Gd₂Ru₂O₇ (gadolinium ruthenate) [Fd3̄m, No. 227], Clᵢ defect
functional: r²SCAN
remark: with one O atom pushed out of its site
change in cell volume induced by one extra chlorine atom: 20.3 Å^3

MgHg₂Cd₂Te₅ [I4̄m2, No. 119], Clᵢ defect
functional: r2SCAN+rVV10
change in cell volume induced by one extra chlorine atom: 15.6 Å^3

HfTi2C3 [Immm], interstitial Cl
functional: r²SCAN
remark: with one C atom pushed out of its site
change in cell volume induced by one extra chlorine atom: 21.1 Å^3

SrPr₄Sn₁₅ [P4/mmm, No. 123], Clᵢ defect
functional: r²SCAN
remark: with one Sn atom pushed out of its site
change in cell volume induced by one extra chlorine atom: 58.9 Å^3

Sc3InN2 [P63/mmc], interstitial Cl
functional: r²SCAN
change in cell volume induced by one extra chlorine atom: 24.8 Å^3
change in total cell magnetisation on addition of one chlorine atom: 0.00 μ_B

BaNiO₂ [Cmcm, No. 63], Clᵢ defect
functional: r²SCAN
change in cell volume induced by one extra chlorine atom: 28.9 Å^3
change in total cell magnetisation on addition of one chlorine atom: 1 μ_B

HfTaN₂ [Pbcm, No. 57], Clᵢ defect
functional: r²SCAN
change in cell volume induced by one extra chlorine atom: 24.1 Å^3
change in total cell magnetisation on addition of one chlorine atom: 0.00 μ_B

Rh₇B₃ [P6₃mc, No. 186], Clᵢ defect
functional: r²SCAN
change in cell volume induced by one extra chlorine atom: 20.4 Å^3
change in total cell magnetisation on addition of one chlorine atom: 7.65 μ_B

ordered Zr₀.₅Ti₀.₅N [R3̄m, No. 166], Clᵢ defect
functional: r²SCAN
change in cell volume induced by one extra chlorine atom: 24.6 Å^3
change in total cell magnetisation on addition of one chlorine atom: 0.00 μ_B

zinc silicate-IV, Clᵢ defect
functional: r²SCAN
change in cell volume induced by one extra chlorine atom: 20.7 Å^3
change in total cell magnetisation on addition of one chlorine atom: 1 μ_B

Hf₃GaC [Cmcm, No. 63], Clᵢ defect
functional: r²SCAN
remark: with one C atom pushed out of its site
change in cell volume induced by one extra chlorine atom: 14.7 Å^3

CoNi₃Si₄ [P2₁/m, No. 11], Clᵢ defect
functional: r²SCAN
change in cell volume induced by one extra chlorine atom: 25.5 Å^3
change in total cell magnetisation on addition of one chlorine atom: 0.00 μ_B

ordered InAs₀.₇₅P₀.₂₅ [Pmm2, No. 25], Clᵢ defect
functional: r2SCAN+rVV10
change in cell volume induced by one extra chlorine atom: 34.5 Å^3
change in total cell magnetisation on addition of one chlorine atom: 0.00 μ_B